the gas-phase ion-pair formation e⁻ + CF2=C=CF2 → C3F3⁺ + F⁻ + e⁻ (parent molecule: tetrafluoroallene) was studied in PBE0-D3(BJ)//ωB97X-D3(BJ) (remark: not checked against measurements), where its reaction threshold energy from thermochemistry at 0 K equals 9.93 eV.
the gas-phase ion-pair formation e⁻ + Mg(NH2)(NEtMe) → Mg(NEtMe)⁺ (rearranged) + NH2⁻ + e⁻ was studied in ωB97M-V//ωB97X-D3(BJ) (remark: not checked against measurements), where its reaction threshold energy from thermochemistry at 0 K equals 9.55 eV.
the reaction SiH₂I(g) + e⁻ → SiHI⁻(g) + H(g) was studied in ωB97M-V//ωB97X-D3(BJ) (remark: not checked against measurements), where its reaction threshold energy from thermochemistry at 0 K equals 0.99 eV.
the gas-phase dissociative ionization e⁻ + AuMe(C2H4) → Au(C2H4)⁺ + CH3 + 2 e⁻ was studied in B2GP-PLYP-D3(BJ)//ωB97X-D3(BJ) (remark: not checked against measurements), where its reaction threshold energy from thermochemistry at 0 K equals 10.06 eV.
Within PBE0-D3(BJ)//ωB97X-D3(BJ), the gas-phase dissociative ionization e⁻ + hfac → CF3CCHC(O)CF3⁺ (rearranged) + O + 2 e⁻ (parent molecule: the neutral radical of the hexafluoroacetylacetonato ligand) (remark: not checked against measurements) is found to have a reaction threshold energy from thermochemistry at 0 K of 13.73 eV.
Within ωB97M-V//ωB97X-D3(BJ), the gas-phase dissociative electron attachment e⁻ + AlMe2(SMe) → AlMe2 + SMe⁻ (remark: not checked against measurements) is found to have a reaction threshold energy from thermochemistry at 0 K of 2.21 eV.
the gas-phase ion-pair formation e⁻ + SiH2FBr → SiH2Br⁺ + F⁻ + e⁻ was studied in CCSD(T)//ωB97X-D3(BJ) (remark: not checked against measurements), where its reaction threshold energy from thermochemistry at 0 K equals 10.97 eV.
dissociative electron capture by gaseous CH₂FCHF₂ to form atomic fluorine and CHF₂CH₂⁻ (a loose cluster of fragments) (parent molecule: 1,1,2-trifluoroethane) was studied in ωB97M-V//ωB97X-D3(BJ) (remark: not checked against measurements), where its reaction threshold energy from thermochemistry at 0 K equals 2.87 eV.
Within B2GP-PLYP-D3(BJ)//ωB97X-D3(BJ), the gas-phase dissociative electron attachment e⁻ + GeMe(SiH3) → Ge(SiH3) + CH3⁻ (remark: not checked against measurements) is found to have a reaction threshold energy from thermochemistry at 0 K of 2.66 eV.
the reaction CHBrI(g) + e⁻ → CHBr⁻(g) + I(g) was studied in ωB97M-V//ωB97X-D3(BJ) (remark: not checked against measurements), where its reaction threshold energy from thermochemistry at 0 K equals 0.88 eV.
the gas-phase reaction e + BBr → Br⁺ + B + 2e was studied in ωB97M-V//ωB97X-D3(BJ) (remark: not checked against measurements), where its reaction threshold energy from thermochemistry at 0 K equals 16.08 eV.
Within ωB97M-V//ωB97X-D3(BJ), the dissociation of an isolated InH₂(OH) molecule into InH(OH) and H⁻ upon capture of a free electron (remark: not checked against measurements) is found to have a reaction threshold energy from thermochemistry at 0 K of 2.21 eV.
Within ωB97M-V//ωB97X-D3(BJ), the gas-phase dissociative electron attachment e⁻ + Nb(NtBu)(OH)3 → Nb(OH)3⁻ + NtBu (remark: not checked against measurements) is found to have a reaction threshold energy from thermochemistry at 0 K of 5.20 eV.
the electron-impact fragmentation of MoOBr gas into the cation MoO⁺ and the atomic anion Br⁻ was studied in r²SCAN-D4//ωB97X-D3(BJ) (remark: not checked against measurements; a ground state's spin is unsure), where its reaction threshold energy from thermochemistry at 0 K equals 8.47 eV.
the gas-phase dissociative electron attachment e⁻ + ZnH(tBu) → ZnH⁻ + tBu was studied in CCSD(T)//ωB97X-D3(BJ) (remark: not checked against measurements), where its reaction threshold energy from thermochemistry at 0 K equals 1.95 eV.
the gas-phase dissociative electron attachment e⁻ + GeH2(OMe) → GeH(OMe) + H⁻ was studied in ωB97M-V//ωB97X-D3(BJ) (remark: not checked against measurements), where its reaction threshold energy from thermochemistry at 0 K equals 0.93 eV.
the gas-phase dissociative electron attachment e⁻ + CuCl(OH) → CuCl⁻ + OH was studied in ωB97M-V//ωB97X-D3(BJ) (remark: not checked against measurements; the double hybrid and the other functionals disagree), where its reaction threshold energy from thermochemistry at 0 K equals 1.18 eV.
the electron-impact fragmentation of CF₂BrCF₂Br gas into the cation CF₂BrCFBr⁺ and the atomic anion F⁻ (parent molecule: 1,2-dibromotetrafluoroethane) was studied in B2GP-PLYP-D3(BJ)//ωB97X-D3(BJ) (remark: not checked against measurements), where its reaction threshold energy from thermochemistry at 0 K equals 9.87 eV.
Within ωB97M-V//ωB97X-D3(BJ), the gas-phase dissociative ionization e⁻ + SnCl2(NEtMe) → SnCl2⁺ + NEtMe + 2 e⁻ (remark: not checked against measurements) is found to have a reaction threshold energy from thermochemistry at 0 K of 10.97 eV.
the appearance of I⁺ from gaseous BClI₂ under electron impact (co-products: BClI + 2 e⁻) was studied in CCSD(T)//ωB97X-D3(BJ) (remark: not checked against measurements), where its reaction threshold energy from thermochemistry at 0 K equals 13.56 eV.
Within ωB97M-V//ωB97X-D3(BJ), the gas-phase ion-pair formation e⁻ + TaCl4(OMe) → TaCl3(OMe)⁺ + Cl⁻ + e⁻ (remark: not checked against measurements) is found to have a reaction threshold energy from thermochemistry at 0 K of 6.73 eV.
Within B2GP-PLYP-D3(BJ)//ωB97X-D3(BJ), e + SbH₂Br → Br + SbH₂+ + 2e (dissociative ionization, gas phase) (remark: not checked against measurements) is found to have a reaction threshold energy from thermochemistry at 0 K of 11.28 eV.
Within r²SCAN-D4//ωB97X-D3(BJ), the gas-phase dissociative electron attachment e⁻ + Hf(OMe)4(PH3) → Hf(OMe)3(PH3) + OCH3⁻ (remark: not checked against measurements) is found to have a reaction threshold energy from thermochemistry at 0 K of 3.34 eV.
the gas-phase ion-pair formation e⁻ + PCl5 → PCl4⁺ + Cl⁻ + e⁻ was studied in r²SCAN-D4//ωB97X-D3(BJ) (remark: not checked against measurements), where its reaction threshold energy from thermochemistry at 0 K equals 5.70 eV.
Within PBE0-D3(BJ)//ωB97X-D3(BJ), the reaction SnBrI₃(g) + e⁻ → SnBrI₂⁻(g) + I(g) (remark: not checked against measurements) is found to have a reaction threshold energy from thermochemistry at 0 K of -1.55 eV.
the gas-phase dissociative ionization e⁻ + GaMe(NiPr2) → Ga(NiPr2)⁺ + CH3 + 2 e⁻ was studied in ωB97M-V//ωB97X-D3(BJ) (remark: not checked against measurements), where its reaction threshold energy from thermochemistry at 0 K equals 8.10 eV.
the gas-phase dissociative electron attachment e⁻ + Si(vinyl)F2 → SiF2⁻ + C2H3 was studied in ωB97M-V//ωB97X-D3(BJ) (remark: not checked against measurements), where its reaction threshold energy from thermochemistry at 0 K equals 1.72 eV.
Within CCSD(T)//ωB97X-D3(BJ), the gas-phase ion-pair formation e⁻ + AsHMe → AsH⁻ + CH3⁺ + e⁻ (remark: not checked against measurements) is found to have a reaction threshold energy from thermochemistry at 0 K of 11.21 eV.
the gas-phase dissociative electron attachment e⁻ + Mo(NtBu)(OH)2 → Mo(OH)2⁻ + NtBu was studied in ωB97M-V//ωB97X-D3(BJ) (remark: not checked against measurements; a ground state's spin is unsure), where its reaction threshold energy from thermochemistry at 0 K equals 3.90 eV.
Within CCSD(T)//ωB97X-D3(BJ), the gas-phase ion-pair formation e⁻ + BBr3(SMe2) → BBr2(SMe2)⁺ + Br⁻ + e⁻ (remark: not checked against measurements) is found to have a reaction threshold energy from thermochemistry at 0 K of 6.33 eV.
the reaction W(CO)₄(PH₃)(g) + e⁻ → W(CO)₄⁺(g) + PH₃(g) + 2e⁻ was studied in r²SCAN-D4//ωB97X-D3(BJ) (remark: not checked against measurements), where its reaction threshold energy from thermochemistry at 0 K equals 9.99 eV.
e + MgH(NH₂) → H + Mg(NH₂)+ + 2e (dissociative ionization, gas phase) was studied in r²SCAN-D4//ωB97X-D3(BJ) (remark: not checked against measurements), where its reaction threshold energy from thermochemistry at 0 K equals 10.03 eV.